Q: What does r²SCAN give for As4PdPt3Zr3 (Cm)?
A: The mean electron mass is 0.35 electron masses.

Q: What does GGA-PBEsol give for Mg2HfTiP3N (C2/m)?
A: The volume is 16.3 Å³ per atom.

Q: What does HSE give for S substituting for P (4-fold site) in Y2Ir4CuP3 (P-4m2) (1 in 12) (remark: doubtful: the average over energy may be far from the value at the Fermi level itself, and can even change the other way)?
A: The density of states within about 0.4 eV of the Fermi level is 0.247 states/eV per atom.

Task: estimate the r²SCAN result for Ge6SSe3Sn2Te4 (Pm) (remark: doubtful: it includes the strain energy of another functional's geometry).
Answer: energy of formation -0.13 eV per atom

Q: What does r²SCAN give for NbRh3 (Pm-3m)?
A: The density of states within about 0.4 eV of the Fermi level is 0.581 states/eV per atom.

Q: What does PET-OMat-S (machine-learned potential) give for CuRhSnTi (F-43m)?
A: The energy of formation is -0.44 eV per atom.

Task: estimate the DFT-LDA result for Au2Cu2InSb (Imm2) (remark: doubtful: it includes the strain energy of another functional's geometry).
Answer: energy of formation 0.05 eV per atom

Q: What does HSE give for the (11-20) surface of Sc4Pt2CuZn (R-3m) (6.9 Å film)?
A: The work function is 3.68 eV.

Task: estimate the GGA-PBEsol result for the CrH6K2Na(110) surface (Fm-3m) (5.7 Å thick).
Answer: electron affinity 1.82 eV

Task: estimate the GGA-PBEsol result for V_Ge[0] in CoGeNb (F-43m) (48-site supercell, all Δμ = 0 relative to the elemental phases).
Answer: defect formation energy 5.66 eV

Q: What does HSE give for the (110) surface of V8Co (I4/mmm) (12.3 Å film) (remark: doubtful: it includes the strain energy of another functional's geometry)?
A: The surface energy is 3.00 J/m².

Task: estimate the WC result for P_S (site 2 of 5) in Cd4MgS5 (Cm) (1 of 15 replaced).
Answer: calculated widest gap near the Fermi level 0.915 eV and calculated gap between filled and empty levels 0.230 eV

Task: estimate the GGA-PBEsol result for N_O in NiOTe (P4/nmm) (12.5% N doping).
Answer: density of states within about 0.4 eV of the Fermi level 0.695 states/eV per atom

Task: estimate the GGA-PBEsol result for the CdTe3Zn2(100) surface (Cmc21) (6.6 Å thick).
Answer: surface energy 0.29 J/m²

Q: What does GGA-PBEsol give for Au2SnS2Te (Cmc21)?
A: The calculated band gap is 0.68 eV.

Q: What does r²SCAN give for vanadium on the Ge site in orthorhombic GeMgN2 (Pna21) (1 of 8 replaced)?
A: The net spin moment of the cell is 1 μB and the largest spin moment on one atom is 0.805 μB.

Task: estimate the SevenNet-0 (machine-learned potential) result for NaSrLaF6 (P3).
Answer: shear modulus (Hill average) 31.39 GPa, Young's modulus (Hill average) 80.52 GPa, elastic constant C11 94.45 GPa, elastic constant C12 39.35 GPa, elastic constant C13 43.19 GPa and elastic constant C33 119.3 GPa

Task: estimate the BLYP result for the Ir8Ta(110) surface (I4/mmm) (11.6 Å thick).
Answer: density of states within about 0.2 eV of the Fermi level 1.174 states/eV per atom

Q: What does HISS give for the CdMgS2(11-20) surface (R3m) (4.1 Å thick)?
A: The electron affinity is 3.15 eV.

Q: What does GGA-PBEsol give for Mg_Au in alpha-AuTi (1 of 16 replaced)?
A: The density of states within about 0.4 eV of the Fermi level is 0.596 states/eV per atom.

Task: estimate the r²SCAN result for the IrN3Sr3(0001) surface (P63/m) (5.2 Å thick).
Answer: mean distance to the nearest neighbour 2.176 Å, distance between the film's outermost nuclei 2.682 Å and shortest distance between two atoms 1.859 Å

Task: estimate the GGA-PBEsol result for the Ca8In2Pt(001) surface (C2/m) (20.2 Å thick).
Answer: calculated band gap 0.00 eV

Q: What does PET-OMat-S (machine-learned potential) give for a neutral In vacancy (site 4 of 8) in In8N5As3 (P3m1) (48-atom cell, from the pure elements)?
A: The defect formation energy is -0.58 eV.

Task: estimate the r²SCAN result for the (100) surface of PtCu3 (I4/mmm) (5.6 Å film).
Answer: work function 4.91 eV

Task: estimate the HSE result for the (100) surface of RhCuSe4 (P2/m) (14.4 Å film) (remark: doubtful: it includes the strain energy of another functional's geometry).
Answer: surface energy 0.50 J/m²

Task: estimate the MS-PBEl result for the RhYZn(10-10) surface (P-62m) (6.1 Å thick) (remark: doubtful: it includes the strain energy of another functional's geometry).
Answer: surface energy 1.45 J/m²

Q: What does r²SCAN give for the Ag5Se6Sn(010) surface (C2/m) (17.3 Å thick)?
A: The surface energy is 0.49 J/m².

Task: estimate the GGA-PBEsol result for the BeS5Zn4(11-20) surface (R3m) (5.6 Å thick).
Answer: ionization potential 6.11 eV

Task: estimate the rVV10 result for Sn3Se3S (P21/m).
Answer: shear modulus (Hill average) 14.29 GPa, Young's modulus (Hill average) 37.54 GPa and Poisson's ratio (Hill average) 0.313

Q: What does r2SCAN+SOC give for SeTeZr2 (Amm2)?
A: The density of states within about 0.4 eV of the Fermi level is 0.436 states/eV per atom and the energy of mixing from ZrTe and ZrSe in the P63/mmc structure is 38.78 meV/atom.

Q: What does HISS give for SiTe (R-3m)?
A: The calculated band gap is 0.00 eV.
As measured, SiTe (amorphous) has an optical gap of 1.24 eV (mobility edge to mobility edge transition, pump-probe reflectivity).

Task: estimate the GGA-PBEsol result for CoFeSnTi (F-43m).
Answer: density of states within about 0.2 eV of the Fermi level 0.532 states/eV per atom, mean Fermi velocity 2.367 10⁵ m/s, spin polarisation near the Fermi level 88.57 %, shear modulus (Hill average) 75.66 GPa, Young's modulus (Hill average) 200.9 GPa and elastic constant C11 262.0 GPa